Simulation summary

Crystal; Symmetry; System; Functional; Unit-cell parameter a [Å]; c lattice constant [Å]; Mean dopant–neighbour distance over the 3 closest atoms [Å]; Change in average atomic volume [%]
MoPI; P63mc; S on the I site, on 1 of 8 sublattice sites; r2SCAN+rVV10; 3.364; 12.66; 2.410; -1.565